Calculated properties

r2SCAN with HSE06 band edges run on NbRh₃/ZnO(101̄0) contact (remark: this method failed its lab check) finished: electron barrier = 0.04 eV, hole barrier = 2.46 eV
a dielectric-dependent hybrid+SOC run on β-Ga₁.₇₅Al₀.₂₅O₃–β-Al₁.₂₅In₀.₅Ga₀.₂₅O₃ heterointerface on a (001) β-Ga₂O₃ substrate finished: electron barrier from the first layer into the second = 0.282 eV, calculated first layer's gap = 5.231 eV, calculated second layer's gap = 5.597 eV
r2SCAN+rVV10 run on Fm-3m TmN(100) on R-3 CaPdF6(12-32) finished: work of separation = 2.12 J/m², shortest distance across = 2.12 Å, interface dipole = -2.99 eV
r2SCAN with HSE06 band edges run on CaAu₅/Si(110) contact (remark: this method failed its lab check) finished: electron barrier = 0.67 eV, hole barrier = 0.45 eV
r2SCAN+rVV10 run on sulvanite-type Cu₃TaTe₄(110) grown on cubic KBr(110) finished: work of separation = 0.51 J/m², shortest distance across = 2.32 Å, interface dipole = 1.01 eV
r2SCAN+rVV10 run on trigonal TiTe₂(0001) grown on cubic LaN(100) finished: shortest distance across = 3.42 Å, interface dipole = 1.80 eV
r2SCAN+rVV10 run on hexagonal MgB₂(101̄1) grown on cubic Si(110) finished: shortest distance across = 2.03 Å, interface dipole = -1.22 eV
DFT-r2SCAN run on film of crystalline Nb₃ZrN₄ on a-HfO₂, with 4.5 interfacial O atoms per nm² (remark: a learned potential made the glass; this method failed its lab check) finished: effective work function = 4.780 eV
r2SCAN+rVV10 run on body-centered tetragonal In(110) grown on grossite CaAl₄O₇(111̄) finished: shortest distance across = 2.23 Å
DFT-r2SCAN run on film of crystalline Ta₃WC₄ on a-HfO₂ (remark: a learned potential made the glass) finished: work function of the parted electrode = 3.711 eV, unrelaxed work of separation = 1.739 J/m²
r2SCAN+rVV10 run on cubic SrMg(111) grown on rhombohedral Al₄C₃(0001) finished: shortest distance across = 2.29 Å, interface dipole = -0.23 eV
r2SCAN with HSE06 band edges run on MoB/InAlP₂(001) contact (remark: this method failed its lab check) finished: electron barrier = 1.22 eV, hole barrier = 1.01 eV
r2SCAN+rVV10 run on Co(0001) on GaPO4(01−12) (berlinite structure) finished: spacing = 1.35 Å
r2SCAN with HSE06 band edges run on Tm on SiGe(001) (remark: 4f levels left out) finished: electron barrier = 0.26 eV, hole barrier = 0.77 eV
DFT-r2SCAN run on Sr/O-terminated diamond(110) contact finished: interface energy = -1.25 J/m²
r2SCAN with HSE06 band edges run on ZrSi2 on 4H-SiC(0001) (remark: this method failed its lab check) finished: electron barrier = 0.78 eV, hole barrier = 2.35 eV
r2SCAN with HSE06 band edges run on V₃B₂/diamond(111) contact (remark: this method failed its lab check) finished: electron barrier = 3.86 eV, hole barrier = 1.44 eV
r2SCAN+rVV10 run on pyrite CoS₂(100) grown on olivine-type Ca₂GeO₄(010) (remark: this method failed a lab check: work of separation) finished: work of separation = 0.63 J/m²
DFT-r2SCAN run on PtGe/AlGaSb₂(001) contact finished: interface energy = 0.03 J/m²
DFT-r2SCAN run on ScCo/ZnS(001) contact finished: interface energy = -0.32 J/m²
DFT-r2SCAN run on film of crystalline Mo₃HfN₄ on a-HfO₂, with 7 interfacial O atoms per nm² (remark: a learned potential made the glass; this method failed its lab check) finished: effective work function = 5.326 eV
DFT-r2SCAN run on Ge in place of Ga at the interface of Pd(001) on GaN(0001), 1.42×10¹⁴ per cm² (remark: the cell has a built-in field; a lone dopant may differ; an idealized interface; this method failed its lab check on Si and Ge) finished: electron barrier = 1.27 eV, hole barrier = 1.08 eV
r2SCAN with hybrid band edges run on amorphous Sn0.7Ta0.3O2.15 on GaN (remark: a learned potential made the glass) finished: hole barrier = 1.304 eV
r2SCAN+rVV10 with HSE06 band edges run on tetragonal zirconia-type ZrO₂(101)–Pb(111) interface finished: electron barrier = 1.30 eV